First-principles data

Formula & Space group & System & Functional & Result \\
\hline
KAg$_2$MnBr$_8$ & P-1 & - & HSE & computed electronic band gap of a single layer 0.17 eV \\
MgZnO$_2$ & P3m1 & chlorine on the oxygen site, Wyckoff 1a (0, 0, 0.61), at the chemical potential limit that most favors the defect & r²SCAN with HSE06 band edges & formation energy at the VBM for charge state +1 -1.86 eV; formation energy at the VBM for charge state 0 1.60 eV \\